First-principles data

compound; space group; system; functional; result
zirconium aluminum nitride (Zr3AlN); #63; +1.5% uniaxial strain along [001]; r2SCAN+D3(BJ); "density of electronic states g(E) within roughly 0.2 eV on either side of the Fermi level 0.519 states/eV per atom; E(ε) − E(0) 2.628 meV atom⁻¹; stress along the uniaxial loading direction (positive for tension) 3.249 GPa"
Mn-Sn compound Mn2Sn; #189; spins alternating (0001) planes; vdW-DF-cx; "density of electronic states g(E) within roughly 0.2 eV on either side of the Fermi level 0.930 states/eV per atom; spin polarisation of the electronic states near the Fermi level 26.53 %; maximum site-projected spin moment 3.082 Bohr magnetons"